Relaxed structures from a DFT study of interstitial C near the interface of amorphous HfO2 on amorphous InGaZn4O7

They can include metastable forms and reference structures, such as a clean host or a free molecule. Learned potentials proposed many of the starting structures, and made any amorphous part.

A periodic cell (CGa22Hf80In22O314Zn88, charge +2), relaxed in HSE06:
527
Lattice="11 11 0 -11 11 0 0 0 26.5684" pbc="T T T"
O -6.63 8.632 0.111
O 4.322 8.67 0.379
O 0.109 7.227 0.57
O 2.936 17.48 0.644
O -0.085 18.133 0.566
O 2.961 6.539 0.651
In 1.469 2.477 0.831
In 1.422 13.553 0.835
O -1.316 20.511 0.848
Zn 2.282 8.384 0.889
O -4.261 8.966 0.912
O -1.334 9.503 0.863
O 6.751 8.994 0.974
Zn 0.053 10.863 0.98
Zn 0.148 21.774 1.037
Zn -3.689 7.112 1.09
Zn -3.703 18.101 1.122
O -4.849 5.555 1.294
O -4.896 16.545 1.322
O 1.285 4.455 1.373
Zn -8.153 8.36 1.428
Zn 5.901 12.875 1.396
O -9.149 9.959 1.467
O 1.728 10.029 1.532
In 7.976 10.557 1.525
O -5.83 10.999 1.497
O 5.14 11.067 1.483
Zn -5.152 12.833 1.461
O 1.269 15.502 1.467
In -3.073 10.518 1.572
Zn 4.307 5.895 1.925
O -0.161 1.583 1.987
O -0.179 12.614 1.991
Zn 4.402 17.013 1.965
Zn -7.677 11.037 2.136
Zn 3.265 11.075 2.059
O 7.802 12.545 2.075
Zn -0.874 7.935 2.166
Zn 5.223 9.185 2.192
Zn -0.86 18.95 2.197
O -3.233 12.44 2.319
O 2.597 12.853 2.446
Zn -5.5 9.162 2.508
O -8.413 12.814 2.455
O -5.668 14.286 2.631
O 5.355 14.286 2.566
Ga -1.722 2.405 2.681
O -2.11 4.169 2.652
Zn -4.102 4.395 2.682
O -2.14 15.109 2.703
Zn -4.119 15.418 2.731
O -2.593 7.241 2.773
Ga -1.732 13.353 2.769
O -2.594 18.172 2.785
O -6.782 7.796 2.861
Zn 1.259 5.062 3.132
Zn 1.471 16.198 3.212
O 5.176 7.508 3.275
O 3.245 5.388 3.496
O -3.956 9.955 3.568
O 3.439 16.425 3.62
Zn 0.885 1.678 3.721
O 0.041 6.464 3.692
O 7.5 10.245 3.685
Zn 0.974 12.817 3.695
In -7.37 14.141 3.72
In 3.707 14.212 3.709
O 0.118 17.513 3.7
O 4.112 10.262 3.85
O -0.776 9.158 3.918
O -0.777 20.159 3.882
O -6.96 10.521 3.971
In -2.006 5.692 4.135
In -1.879 16.648 4.138
Zn 8.036 8.462 4.293
O -1.201 1.811 4.422
O 1.6 3.462 4.37
Zn -2.839 8.633 4.395
Zn 5.833 11.135 4.364
Zn -5.213 11.23 4.403
O 1.716 14.51 4.406
C 4.974 7.462 4.528
O 2.138 8.228 4.519
Zn 9.389 10.869 4.475
O -1.021 12.846 4.494
O -3.945 4.86 4.617
Ga 3.62 18.06 4.59
O 2.192 19.357 4.6
Zn -0.902 10.922 4.708
O -3.89 15.884 4.661
Ga 0.325 7.937 4.772
Ga 0.384 19.017 4.77
Ga 3.181 6.659 4.858
O 1.382 11.231 5.038
O 4.989 13.005 4.967
Ga 2.802 9.904 5.081
O -9.569 11.355 5.096
O -6.049 13.1 5.066
Ga -8.226 10.035 5.158
O 5.819 7.948 5.33
Zn 6.311 14.34 5.467
Zn -4.682 14.371 5.474
O -2.72 7.178 5.661
O -5.948 7.396 5.697
O -2.594 18.14 5.688
Zn 0.919 4.529 5.874
O -1.027 4.895 5.871
Zn 1.088 15.649 5.912
O -0.912 15.912 5.892
Zn -1.499 2.975 6.044
Zn -4.504 6.125 6.09
O -2.107 10.422 6.125
Zn -1.391 14.02 6.121
O 2.333 5.892 6.31
O 8.957 10.569 6.301
Zn -4.177 17.033 6.271
O 2.386 17.07 6.292
O -4.987 10.871 6.379
O 6.017 10.891 6.377
O 0.109 7.884 6.592
Ga 1.235 12.271 6.603
O 0.133 18.966 6.591
Ga 1.214 1.289 6.655
O -3.231 13.437 6.729
Zn -5.654 8.99 6.769
O 3.372 9.416 6.811
Zn -6.339 12.288 6.798
Zn 4.686 12.353 6.755
O 7.709 13.449 6.772
O 0.391 2.893 6.93
O -7.688 9.547 6.893
O 0.524 13.924 6.904
O 5.346 15.472 6.877
O -5.59 15.649 6.901
Zn 5.372 9.138 6.997
Ga -3.317 11.522 6.951
Ga 7.647 11.56 7.034
In -1.57 6.54 7.329
Zn -0.83 9.553 7.358
O 2.888 12.037 7.369
In -1.404 17.582 7.354
Zn -0.79 20.584 7.368
O -8.129 12.184 7.49
Zn 3.714 16.284 7.495
Zn 3.716 5.188 7.634
Zn 2.019 18.643 7.57
Zn 1.873 7.574 7.703
O 0.134 11.261 7.677
O -10.655 11.156 7.809
O -3.399 5.544 7.982
O -3.273 16.504 8.047
O 6.276 8.248 8.419
O -4.657 8.363 8.366
In -4.363 14.656 8.431
In 6.572 14.661 8.432
Ga 2.71 10.424 8.452
Ga -8.371 10.461 8.495
O 5.242 13.009 8.508
O -5.731 13.073 8.499
Zn 0.605 3.854 8.705
O -0.29 5.582 8.71
O -1.616 8.383 8.734
Zn 0.684 14.855 8.701
O 3.426 6.847 8.776
O 7.634 11.245 8.818
O -3.307 11.281 8.756
O -0.242 16.561 8.753
O -1.592 19.385 8.76
O 1.469 9.107 8.851
O 2.639 15.128 8.897
O 3.552 17.87 8.856
O 2.578 4.126 8.953
O 1.573 19.997 8.952
Zn -7.681 13.331 9.239
Zn 3.341 13.343 9.222
Ga 0.277 11.911 9.408
Ga 0.282 0.905 9.498
Zn -6.373 8.379 9.476
In -4.268 6.468 9.621
O 4.212 10.198 9.596
O -6.795 10.278 9.601
Zn -5.262 11.567 9.624
Zn 4.557 8.257 9.714
Zn 5.726 11.544 9.691
In -4.22 17.465 9.656
O -0.316 2.569 9.818
In -3.317 9.358 9.8
O 2.08 11.774 9.796
O -0.285 13.577 9.792
In 7.721 9.339 9.864
O -8.932 11.764 9.917
O -5.656 15.946 10.034
O 5.37 15.889 10.033
In -0.102 8.958 10.276
In -0.044 19.921 10.304
Ga -0.708 5.934 10.448
O -0.878 10.892 10.359
O 10.119 10.86 10.389
Zn -2.738 12.362 10.438
O -3.631 14.142 10.414
O 7.389 14.135 10.406
In 3.288 5.533 10.478
Zn 8.258 12.361 10.471
In 3.321 16.506 10.452
Ga -0.682 16.901 10.48
O -2.551 6.124 10.864
O -4.937 7.991 10.862
O 6.236 8.04 10.932
O -2.528 17.103 10.886
O 0.524 7.156 11.027
O 4.115 13.068 11.04
O -4.094 10.995 11.094
O 6.93 10.999 11.15
O -6.911 13.126 11.057
O 0.539 18.109 11.102
Zn -5.43 14.385 11.37
Zn 5.594 14.354 11.373
O -2.068 8.881 11.472
In 3.327 11.005 11.538
O -2.001 19.857 11.512
Zn -2.548 4.282 11.634
O 3.75 7.33 11.57
In -7.659 10.968 11.551
Zn -2.545 15.261 11.648
O -0.525 4.575 11.697
O -0.551 15.536 11.723
Zn -0.233 2.637 11.78
Zn -0.207 13.612 11.751
O 1.57 9.894 11.945
O -9.397 9.804 11.97
Zn 2.031 8.038 12.115
O 2.324 15.595 12.065
O 3.722 17.898 12.088
O 2.411 4.704 12.177
Zn -1.559 10.633 12.23
Zn 2.064 18.951 12.184
Zn 9.451 10.622 12.255
O -1.908 12.607 12.284
O 9.103 12.61 12.315
Zn -8.236 13.681 12.411
Zn 2.778 13.681 12.416
Zn -2.679 7.396 12.545
Zn -2.703 18.387 12.543
Ga -5.823 7.941 12.58
Ga 5.179 8.02 12.605
O -6.276 9.725 12.588
O 4.735 9.816 12.616
Zn -4.624 10.782 12.944
O 1.038 1.858 12.969
Zn 6.401 10.826 12.989
O 1.034 12.862 12.983
Zn 0.566 5.483 13.092
Zn 0.559 16.453 13.085
O -5.847 15.006 13.199
O 5.16 15.023 13.169
O -4.435 7.035 13.419
O 6.53 7.013 13.415
O -7.245 11.925 13.455
O 3.708 11.997 13.457
O -2.794 4.122 13.556
O -2.808 15.097 13.563
Zn 3.496 16.143 13.606
O 1.458 7.157 13.721
Zn -9.938 10.849 13.702
Zn 1.043 10.895 13.71
Zn 3.494 4.96 13.826
O -4.445 12.608 13.802
O 6.566 12.649 13.812
O 1.393 18.118 13.795
O -1.407 6.669 13.866
O -0.794 9.979 13.868
Ga -2.721 13.27 13.858
Ga 8.296 13.297 13.882
O -1.457 17.659 13.894
O -0.793 20.978 13.904
Zn -4.493 5.095 13.976
Zn -4.49 16.084 13.975
Zn -0.224 8.14 14.317
O -3.829 9.594 14.293
O 7.172 9.579 14.292
Zn -0.258 19.117 14.339
O 2.938 3.131 14.432
O 2.966 14.244 14.424
O -0.062 4.287 14.637
O 4.502 8.145 14.62
Zn -6.913 10.245 14.614
Zn 4.061 10.304 14.592
O -6.475 8.2 14.734
Hf -6.18 13.199 14.704
Hf 4.817 13.267 14.678
O -0.066 15.278 14.652
O -8.8 9.72 14.908
O 2.197 9.745 14.908
Hf 1.094 2.668 14.996
Hf 1.15 13.711 14.984
O -1.701 12.518 15.181
O 9.343 12.56 15.2
Hf -1.708 5.281 15.357
Hf 2.581 7.72 15.41
Hf -2.25 10.328 15.376
Hf 8.746 10.321 15.387
Hf -1.719 16.261 15.361
O 3.122 16.771 15.435
Hf 2.577 18.718 15.437
O 3.047 5.748 15.518
Hf 6.516 7.838 15.517
Hf -4.489 7.855 15.534
O -3.721 5.91 15.614
O -10.029 11.829 15.588
O 0.982 11.879 15.607
O -3.734 16.89 15.616
O -6.219 11.669 16.033
O 4.767 11.702 16.002
O 5.122 14.786 16.039
O 0.646 7.917 16.128
O -2.517 8.351 16.115
O -5.946 14.761 16.052
O -2.531 19.343 16.118
O -2.791 3.782 16.237
O -2.815 14.759 16.228
O 0.641 18.964 16.172
O 7.537 11.484 16.527
O -0.723 9.995 16.601
O -3.447 11.442 16.575
O -0.769 21.002 16.653
O 1.796 3.294 16.813
O 1.827 14.327 16.819
Hf -9.697 10.265 16.874
Hf 1.324 10.292 16.871
O -5.612 6.567 17.024
O 5.385 6.579 17.006
O -5.121 9.094 17.027
O 5.846 9.113 16.961
O -1.171 6.035 17.148
Hf 3.39 15.636 17.101
O -1.179 17.03 17.144
Hf 3.354 4.601 17.187
O -8.101 8.765 17.207
O 2.912 8.751 17.18
Hf -2.266 13.07 17.212
Hf 8.733 13.082 17.226
Hf -4.403 4.728 17.374
Hf -4.417 15.695 17.368
Hf -0.894 8.05 17.453
Hf -0.909 19.035 17.48
Hf 5.848 11.075 17.641
Hf -5.145 11.055 17.685
O -0.758 3.513 18.074
O -9.07 11.694 18.078
O 1.943 11.714 18.085
O -0.766 14.507 18.053
Hf -6.529 7.921 18.197
Hf 4.485 7.922 18.183
O -0.852 1.041 18.301
O -0.86 12.025 18.298
O -3.774 13.819 18.312
O 7.243 13.873 18.327
O 2.966 17.217 18.303
O 2.996 6.223 18.366
Hf 0.897 2.295 18.518
Hf 0.898 13.315 18.51
O -6.117 15.246 18.519
O 4.877 15.264 18.491
O 0.344 9.388 18.632
O -3.339 16.762 18.724
O 0.309 20.4 18.664
O -3.319 5.818 18.754
O -2.233 8.656 18.925
O 4.738 9.88 18.942
O -2.268 19.656 18.924
O -6.273 9.871 18.978
O -3.527 11.247 19.04
O 7.494 11.29 18.988
O 2.326 3.8 19.198
Hf -1.451 5.098 19.189
O -5.918 12.477 19.229
O 5.089 12.49 19.195
O 2.301 14.795 19.227
Hf -1.478 16.085 19.184
O 0.327 6.87 19.369
O 0.3 17.877 19.355
Hf -1.65 10.602 19.568
Hf 9.356 10.6 19.556
O -5.365 7.42 19.841
O 5.644 7.451 19.855
Hf 1.861 5.677 20.098
Hf -6.821 14.21 20.108
Hf 4.172 14.234 20.075
Hf 1.848 16.683 20.063
Hf -3.34 7.677 20.289
Hf 7.655 7.726 20.338
Hf -3.814 12.964 20.308
Hf 7.194 12.982 20.295
O -2.361 3.63 20.383
Hf 1.056 8.746 20.369
O -2.373 14.609 20.362
Hf 1.052 19.756 20.382
O 0.629 1.994 20.525
O 2.382 10.297 20.545
Hf 4.33 10.972 20.518
O 0.601 12.997 20.515
O -8.618 10.299 20.566
Hf -6.659 10.957 20.564
O 2.76 18.572 20.595
O -0.053 4.676 20.736
O 2.75 7.564 20.653
O -0.085 15.673 20.731
O 8.966 12.111 20.839
O -2.006 6.398 20.923
O -2.036 12.104 20.854
O -2.05 17.393 20.932
O -0.132 10.322 21.05
O 3.307 12.661 21.148
O -5.11 14.399 21.114
O 5.885 14.404 21.098
O -0.139 21.333 21.063
O 3.56 4.976 21.213
O -7.686 12.651 21.192
O 3.569 16.011 21.172
O -2.647 9.498 21.299
O 8.337 9.508 21.281
O -4.857 11.511 21.443
O 6.143 11.502 21.409
Hf -0.998 2.718 21.557
Hf -1.022 13.725 21.569
Hf -6.321 7.387 21.668
Hf 4.675 7.397 21.68
Hf -9.433 11.691 21.839
Hf 1.562 11.708 21.799
O -6.294 9.435 21.904
O 4.676 9.462 21.878
O -0.045 7.975 22.099
O -0.089 18.993 22.088
O -4.289 7.973 22.162
O 6.672 8.021 22.219
O 1.408 5.953 22.349
O 1.385 16.965 22.295
Hf -0.768 5.877 22.435
Hf -0.774 16.88 22.433
O -5.277 5.886 22.653
O 5.722 5.889 22.664
Hf -4.409 10.029 22.714
Hf 6.499 10.082 22.739
O -3.144 13.54 22.669
O 7.824 13.515 22.667
Hf -1.13 9.858 22.84
Hf 9.833 9.871 22.839
O -0.176 1.152 22.941
O -0.152 12.157 22.944
Hf 6.535 15.076 22.943
O 1.733 3.292 22.988
O -9.345 9.717 23.007
O 1.626 9.725 23.001
O 1.751 14.315 22.986
Hf -4.467 15.062 22.965
Hf 2.971 15.739 23.129
O -0.72 3.928 23.174
Hf 2.971 4.692 23.163
O -0.709 14.942 23.192
O -2.722 5.506 23.414
O 3.567 7.36 23.381
O -2.743 16.492 23.446
O 3.533 18.258 23.352
Hf 1.536 7.717 23.487
O 8.229 10.89 23.54
Hf 1.498 18.716 23.476
O -2.723 10.883 23.556
O -6.38 14.48 23.636
O 4.619 14.496 23.618
O 2.369 12.022 23.735
O -2.163 8.279 23.817
O -8.664 12.007 23.784
O -2.249 19.314 23.832
Hf -3.894 7.078 24.098
Hf -3.903 18.061 24.102
O 5.677 11.524 24.207
O -5.285 11.607 24.244
Hf 0.528 2.474 24.472
O -0.005 6.732 24.54
O -4.936 8.897 24.498
Hf 0.529 13.517 24.463
O -0.078 17.726 24.487
O 5.788 8.76 24.613
Hf -3.249 12.505 24.646
Hf 7.753 12.528 24.625
O -0.207 9.666 24.74
O -0.228 20.652 24.709
Hf 4.021 12.924 24.83
Zn -1.88 4.161 24.866
O 2.539 5.763 24.874
Hf 1.802 10.502 24.938
Hf -6.957 12.884 24.851
O 7.173 14.596 24.938
Zn -1.88 15.143 24.889
O 2.43 16.69 24.861
Hf -9.171 10.432 24.992
O -3.843 14.568 24.962
O -1.478 2.102 25.101
O -1.47 13.122 25.091
O -5.411 6.145 25.251
O 5.584 6.095 25.283
O 2.189 8.489 25.33
O 2.128 19.412 25.284
Hf -7.114 7.17 25.466
Hf 4.025 7.279 25.457
O 2.374 2.932 25.583
O 2.393 13.907 25.6
O -0.04 4.141 25.678
Hf -1.157 8.114 25.653
O -7.353 11.033 25.749
O -0.02 15.117 25.743
Hf -1.182 19.111 25.652
O 3.619 11.049 25.76
O -2.783 6.974 25.92
O -2.849 18.016 25.932
O 0.8 0.881 26.032
Hf 5.514 10.23 26.047
O 0.786 11.924 26.01
Hf -5.451 10.192 26.053
O 7.254 11.326 26.233
Zn 5.906 15.423 26.232
Hf 1.1 5.639 26.32
O -3.709 11.378 26.3
O 5.129 13.605 26.322
Zn -5.113 15.381 26.26
O -5.932 13.605 26.396
Hf 1.064 16.674 26.4
